Simulation summary

Calculations on the adsorbed product of the step C-H* + MoO2Cl2 → C-MoO2Cl* + HCl on diamond(111)-H, every outermost C atom singly capped by H (adsorption density 1.14 nm⁻²) with r2SCAN on r2SCAN+rVV10 geometries (remark: the product may have lower forms) yield a ΔE_vac (adsorbate-covered minus adsorbate-free surface) of 1.03 eV.